Computed values

the gas-phase protolysis CoCl2 + N2H4 → Co(NH2NH)Cl + HCl
functional: ωB97X-D3(BJ)
new Co–N bond length in the first product: 1.79 angstrom
Mayer bond index for the Co-N bond formed in the first product: 1.19
Hirshfeld charge of Co in the first product: 0.37 e
H-Cl distance (new bond, second product): 1.28 angstrom
Mayer bond order of the second product's new hydrogen–chlorine bond: 0.99